Calculations on Zr2Co2Au (P4/mbm) with r²SCAN yield a density of states within about 0.2 eV of the Fermi level of 0.902 states/eV per atom.

Calculations on BaRhB (P4/nmm) with r2SCAN-L yield a density of states within about 0.2 eV of the Fermi level of 0.548 states/eV per atom.

With WC, we obtain for the (10-10) surface of CoPt5 (P-62m) (4.1 Å film) a density of states within about 0.2 eV of the Fermi level of 1.863 states/eV per atom, a spin polarisation near the Fermi level of -27.20 % and a largest spin moment on one atom of 2.067 μB.

With rev-vdW-DF2, we obtain for the (100) surface of LaNbMnGe2 (I-4m2) (4.0 Å film) a density of states within about 0.2 eV of the Fermi level of 0.939 states/eV per atom, a spin polarisation near the Fermi level of -7.67 % and a largest spin moment on one atom of 2.022 μB.

Calculations on the (100) surface of UOSe (P4/nmm) (5.7 Å film) with GGA-PBEsol (remark: doubtful) yield a density of states within about 0.2 eV of the Fermi level of 2.084 states/eV per atom and a spin polarisation near the Fermi level of 99.62 %.

With r2SCAN+D3(BJ)-ATM, we obtain for MgSc2N (P6_3/mmc) a density of states within about 0.2 eV of the Fermi level of 0.931 states/eV per atom.

With r²SCAN, we obtain for the (101) surface of Sc5Pd4Zn (P4/mmm) (9.6 Å film) a density of states within about 0.2 eV of the Fermi level of 0.708 states/eV per atom.

Calculations on a film, in (100) orientation, of MgSnP (about 9 Å thick (on the ordered crystal's own axes)) with mTASK (remark: doubtful) yield a density of states within about 0.2 eV of the Fermi level of 0.274 states/eV per atom.

Calculations on a film, in (100) orientation, of BaCoNiP2 (about 8 Å thick) with rev-vdW-DF2 (remark: doubtful) yield a density of states within about 0.2 eV of the Fermi level of 0.618 states/eV per atom.

With WC, we obtain for the (110) surface of Mg4ZrZn5 (P4/mmm) (9.1 Å film) a density of states within about 0.2 eV of the Fermi level of 0.457 states/eV per atom.

With r²SCAN, we obtain for a film, in (001) orientation, of BaY3Ru (about 13 Å thick (on the ordered crystal's own axes), with La for the outermost Ba) a density of states within about 0.2 eV of the Fermi level of 0.837 states/eV per atom, a spin polarisation near the Fermi level of 15.38 % and a largest spin moment on one atom of 0.759 μB.

Calculations on the (10-10) surface of SrPt2CuSi2 (P-3m1) (7.2 Å film) with HSE yield a density of states within about 0.2 eV of the Fermi level of 0.393 states/eV per atom.

With GGA-PBEsol, we obtain for the (010) surface of Y3RhPd2In2Sn (Amm2) (19.7 Å film) (remark: doubtful) a density of states within about 0.2 eV of the Fermi level of 0.692 states/eV per atom.

Calculations on the (0001) surface of IrAl3 (P6_3/mmc) (15.5 Å film) with rMS-RPBEl yield a density of states within about 0.2 eV of the Fermi level of 0.482 states/eV per atom.

Calculations on a film, in (110) orientation, of SrCaAuAg (about 8 Å thick, with Cu for the outermost Ag) with r²SCAN yield a density of states within about 0.2 eV of the Fermi level of 0.684 states/eV per atom.

Calculations on the (100) surface of YRuSi (P4/nmm) (18.7 Å film) with optB86b-vdW yield a density of states within about 0.2 eV of the Fermi level of 0.762 states/eV per atom.

With r²SCAN, we obtain for the (110) surface of IrRh4Al5 (P4/mmm) (8.4 Å film) a density of states within about 0.2 eV of the Fermi level of 0.385 states/eV per atom.

Calculations on the (11-20) surface of VO (R-3m) (9.2 Å film) with r²SCAN (remark: doubtful) yield a density of states within about 0.2 eV of the Fermi level of 0.285 states/eV per atom, a spin polarisation near the Fermi level of 89.47 % and a largest spin moment on one atom of 2.272 μB.

Calculations on the (110) surface of CoCu3Al4 (P4/mmm) (4.1 Å film) with r²SCAN yield a density of states within about 0.2 eV of the Fermi level of 0.272 states/eV per atom and a largest spin moment on one atom of 1.339 μB.

Calculations on the (100) surface of Co3Ni2O8 (C2/m) (13.3 Å film) with r2SCAN+rVV10 yield a density of states within about 0.2 eV of the Fermi level of 0.329 states/eV per atom, a spin polarisation near the Fermi level of 51.84 % and a largest spin moment on one atom of 1.449 μB.

Calculations on Y3CuAl3Si2 (P-62m) with MS-B86bl yield a density of states within about 0.2 eV of the Fermi level of 0.429 states/eV per atom.

With r²SCAN, we obtain for the (0001) surface of Ni3Ti-type ZrPd3 (11.5 Å film) a density of states within about 0.2 eV of the Fermi level of 0.194 states/eV per atom.

With HSE, we obtain for IrAl2 (P-62m) a density of states within about 0.2 eV of the Fermi level of 0.184 states/eV per atom.

Calculations on the (010) surface of Sr2AgGa (Amm2) (6.8 Å film) with r2SCAN+SOC yield a density of states within about 0.2 eV of the Fermi level of 0.769 states/eV per atom.

Calculations on Ca2ScO3 (Immm) with HSE03 yield a density of states within about 0.2 eV of the Fermi level of 0.243 states/eV per atom.

Calculations on Cu2STe (P4mm) with DFT-LDA yield a density of states within about 0.2 eV of the Fermi level of 0.629 states/eV per atom and a mean Fermi velocity of 4.423 10⁵ m/s.

With MS-B86bl, we obtain for a two-dimensional (2D) nanosheet of AuSb2S2 (P2_1/m) (1 layer) (remark: doubtful: the k-mesh, or the interpolation on it, may be too coarse) a density of states within about 0.2 eV of the Fermi level of 0.208 states/eV per atom.

With HSE, we obtain for a film, in (100) orientation, of CaAgCuSi2 (about 8 Å thick, with Pd for the outermost Ag) a density of states within about 0.2 eV of the Fermi level of 0.410 states/eV per atom.

With r²SCAN, we obtain for the (100) surface of VRhAs (Pnma) (6.0 Å film) (remark: doubtful: this method may have relaxed the cell to another structure than the given one) a density of states within about 0.2 eV of the Fermi level of 0.512 states/eV per atom, a spin polarisation near the Fermi level of 20.25 % and a largest spin moment on one atom of 1.984 μB.

With HSE, we obtain for the (100) surface of Y2RhNiAl (Imm2) (6.2 Å film) a density of states within about 0.2 eV of the Fermi level of 0.517 states/eV per atom.

Calculations on the (100) surface of La5IrGa2 (Pbam) (19.8 Å film) with rev-vdW-DF2 yield a density of states within about 0.2 eV of the Fermi level of 1.072 states/eV per atom.

Calculations on a film, in (010) orientation, of CuP4 (about 7 Å thick) with BEEF-vdW yield a density of states within about 0.2 eV of the Fermi level of 0.338 states/eV per atom.